DFT results

Cu (space group Fm-3m), B-P pair (interstitial B and P on Cu's site), 108-site supercell, 1.86 Å apart, sharing no host neighbours, B beside 5 Cu / r2SCAN meta-GGA / offset Δr(P) from the lattice site 0.60 Å